Simulation summary

gaseous Si(NEt2)(OMe)2, name: (diethylamido)dimethoxosilicon; binary-encounter-Bethe (BEB) theory on G0W0 levels//ωB97X-D3(BJ) (remark: this method missed its lab check); maximum total ionisation cross section by electron impact 27.1 Å²
surface decomposition of Rh(CH2CHCH)* to Rh* + CH2CHCH* over Rh(100); rev-vdW-DF2 (remark: this method puts whole depositions too far uphill); ΔE of reaction with adsorbates at infinite separation -0.10 eV
the reaction Hf(MeCp)2(NH)* → Hf(MeCp)(NH)* + (MeCp)* on Hf/N-terminated HfN(100); harmonic transition-state theory on RPBE//rev-vdW-DF2; common logarithm of the rate constant of the back reaction in s⁻¹ per site, at 300 °C and unit coverages 8.0
stibnite Sb2S3, Bi_Sb, at the 4c position, 6 × S at ⟨d⟩ = 2.84 Å, Δμ = 0 for every species exchanged, relative to its elemental phase; HSE06 hybrid DFT (remark: a lower state may be missing; not checked against measurements); defect formation enthalpy with the Fermi energy at midgap -0.25 eV; q minimizing the formation energy E_f(q) at EF = Eg/2 above the VBM 0.00 e; formation energy (charge 0, Fermi level at VBM) -0.25 eV